Calculated properties

rhombohedral Zr2WRe3 in #166, (01-15) facet; r2SCAN meta-GGA; work function Φ: 4.2 eV
orthorhombic Zr4Ge2Bi in #64, (100) facet; r2SCAN meta-GGA; work function Φ: 4.3 eV
tetragonal BaSc2TiReRuGe in #129, (001) facet; r2SCAN meta-GGA; work function Φ: 1.9 eV
tetragonal GdMgSn in #139, (112) facet; r2SCAN meta-GGA; work function Φ: 4.1 eV
CuBe3 in P-4m2, (001) surface; r2SCAN meta-GGA; work function Φ: 4.8 eV
monoclinic YThSi2 in #11, (102) facet; r2SCAN meta-GGA; work function Φ: 3.6 eV
V3Ru2Au2 in I4/mmm, (001) surface; r2SCAN meta-GGA; work function Φ: 4.3 eV
hexagonal Cu6Ga2Al in #189, (10-10) facet; DFT (PBEsol); work function Φ: 4.7 eV
orthorhombic Y2Mn3Al9 in #63, (110) facet; r2SCAN meta-GGA; work function Φ: 4.3 eV
TaNi2Ru in Cmcm, (110) surface; r2SCAN meta-GGA; work function Φ: 4.8 eV
Ca3MgO in Pm-3m, (310) surface; r2SCAN meta-GGA; work function Φ: 2.9 eV
tetragonal Cr2NbO3 in #123, (111) facet; r2SCAN meta-GGA; work function Φ: 4.2 eV